Calculated properties

| Crystal | Space group | System | Theory | Remark | Result |
|---|---|---|---|---|---|
| amorphous 3:2:1 indium-gallium-zinc oxide | - | O atom (bonded to 3 In and 1 Zn at 2.07 to 2.20 Å), defect-free, quenched sample 6 | LAK on r²SCAN geometries | such values missed their lab check; a learned potential made the glass | nuclear quadrupole coupling constant C_Q of ¹⁷O 1.98 MHz |
| InAl7N8 | Cm | Ce on In's site, an ordered alloy | r²SCAN with HSE06 band edges | less sure for a partly filled d or f shell; the host's gap may be too narrow; not checked against measurements | (+/0) charge transition level above the VBM 2.96 eV; (+/0) charge transition level below the CBM 1.57 eV |
| monoclinic HfO2 | P21/c | interstitial Fe, net spin 4 μB at charge +2 and 3 μB at charge +1 | HSE06 | the host also self-traps holes; such values missed their lab check | free-to-bound emission linewidth at 0 K (hole capture in charge state +1) 0.51 eV |
| clean GaN(10-10) slab | - | Si atom (in Cl4Si2; bonded to 2 Cl and Si, and to N of the surface; one of 2 alike) of reacted Si2Cl6 (split into Cl4Si2 (on Ga and N) and 2 × Cl (on Ga)), coverage 1.01 per nm² | HSE06 ΔSCF on r²SCAN+rVV10 geometries | its lab check passed, but had no case like this; other products may be lower | Si 2p3/2 core ionization energy (relative to the vacuum level of the surface with no adsorbate, calibrated using one experimental peak) 107.55 eV |